Calculations on double perovskite RuGdBa₂O₆ with r2SCAN yield a magnetic moment of 0.0 μB per atom.